First-principles data

HSE06 gives Y2BiO2 (space group I4/mmm) (+2.4% biaxial strain in the (100) plane, other dimensions held) (remark: doubtful) a strain energy per atom of 10.48 meV/atom.

r2SCAN gives YLaRbKTe4 (space group P2/m) ((001) in-plane biaxial strain of +1.6%, no out-of-plane cell relaxation) a strain energy per atom of 4.225 meV/atom and an average in-plane stress (σxx + σyy)/2 (tensile > 0) of 1.058 GPa.

mBEEF gives hexagonal La2O3 (space group P-3m1) (+1.5% strain along [1-100], no Poisson relaxation) a strain energy per atom of 2.014 meV/atom and a uniaxial tensile stress (negative in compression) of 2.907 GPa.

r2SCAN predicts that La4N2S3 (space group C2/c) (+3% uniaxial strain along [010], other dimensions held) has a strain energy per atom of 8.811 meV/atom and a uniaxial tensile stress (negative in compression) of 3.723 GPa.

SevenNet-l3i5 (machine-learned potential) gives ordered In0.25Al0.75P0.75As0.25 (space group Pmm2) (ε_biax = +0.75% in the (001) plane) a strain energy per atom of 0.805 meV/atom and an average in-plane stress (σxx + σyy)/2 (tensile > 0) of 0.751 GPa.

r2SCAN gives mercury telluride (HgTe) (space group F-43m) (ε_biax = +1.5% in the (110) plane) a strain energy per atom of 3.101 meV/atom and an average in-plane stress (σxx + σyy)/2 (tensile > 0) of 0.951 GPa.

CHGNet 0.3.0 (machine-learned potential) gives zinc oxide (ZnO) (space group I4cm) ((110) in-plane biaxial strain of -4.5%, no out-of-plane cell relaxation) a strain energy per atom of 47.20 meV/atom and an average in-plane stress (σxx + σyy)/2 (tensile > 0) of -13.61 GPa.

LDA predicts that CaScCu2Pb2 intermetallic (space group P-3m1) (ε_biax = +1.5% in the (0001) plane) (remark: doubtful) has a strain energy per atom of 3.796 meV/atom.

PBEsol gives cesium silver chloride (Cs5AgCl4) (space group I4/mmm) (uniaxial strain ∥ [001]: -1.6%) a strain energy per atom of 1.036 meV/atom and a uniaxial tensile stress (negative in compression) of -0.506 GPa.

GFN1-xTB (tight binding) predicts that ordered AlP0.4As0.6 (space group I-4m2) (ε_biax = +1% in the (110) plane) has a strain energy per atom of 1.141 meV/atom and an average in-plane stress (σxx + σyy)/2 (tensile > 0) of 0.832 GPa.

r2SCAN gives strontium aluminum telluride (SrAl2Te4) (space group I422) (ε_biax = -0.75% in the (001) plane) a strain energy per atom of 0.608 meV/atom and an average in-plane stress (σxx + σyy)/2 (tensile > 0) of -0.390 GPa.

PBEsol predicts that MgRb2GeTe4 (space group I-42m) (ε_biax = -1.6% in the (100) plane) has a strain energy per atom of 2.361 meV/atom and an average in-plane stress (σxx + σyy)/2 (tensile > 0) of -0.711 GPa.